DFT (r2SCAN) gives AgInSn in Amm2 a Fermi velocity averaged over the Fermi surface of 11.79 10⁵ m/s. revPBE gives NbMo2 in P-3m1, #164 (remark: doubtful) a Fermi velocity averaged over the Fermi surface of 7.347 10⁵ m/s. RPBE gives hcp cobalt metal (remark: doubtful) a Fermi velocity averaged over the Fermi surface of 3.734 10⁵ m/s. PBE+D3 gives fcc metallic silver a Fermi velocity averaged over the Fermi surface of 14.39 10⁵ m/s. DFT (r2SCAN) gives TiAg in P4/nmm, #129 (remark: doubtful) a Fermi velocity averaged over the Fermi surface of 4.549 10⁵ m/s. DFT (PBEsol) predicts that Cu3Au-type MnNi3 (remark: doubtful) has a Fermi velocity averaged over the Fermi surface of 2.294 10⁵ m/s. DFT (PBEsol) gives ordered Hf0.5Zr0.5N in P-6m2, #187 (remark: doubtful) a Fermi velocity averaged over the Fermi surface of 4.800 10⁵ m/s. DFT (PBE) predicts that awaruite (Ni3Fe) (remark: doubtful) has a Fermi velocity averaged over the Fermi surface of 3.165 10⁵ m/s.